Calculated properties

We ran transition-state theory on rev-vdW-DF2//r2SCAN+rVV10 (no better than guessing on published processes) on the initial uptake of tetrakis(dimethylamido)hafnium after the inhibitor butanal (100 Pa; a layer with a one-molecule gap in each cell wherever it stays) on bare ruthenium(0001) versus amorphous HfO₂, OH coverage 6.7 nm⁻² (gas-phase precursor at a pressure of 10 Pa) (remark: this method missed its lab check on sticking probabilities; first steps on ideal surfaces, not a film's selectivity; one patch of a glass that a learned potential made; the limits are for a further step that takes 1 s or no time; this approach missed its lab check on selectivity; uptake on HfO2 is rough; uptake on Ru(0001) may be too high) and found that its lower limit of log10 of the uptake rate on Ru(0001) over that on HfO2 (150 °C) is -7.6, its lower limit of log10 of the uptake rate on Ru(0001) over that on HfO2 (250 °C) is -8.2, its lower limit of log10 of the uptake rate on Ru(0001) over that on HfO2 (350 °C) is -8.4, its upper limit of log10 of the uptake rate on Ru(0001) over that on HfO2 (150 °C) is -3.6, its upper limit of log10 of the uptake rate on Ru(0001) over that on HfO2 (250 °C) is -4.9 and its upper limit of log10 of the uptake rate on Ru(0001) over that on HfO2 (350 °C) is -5.6.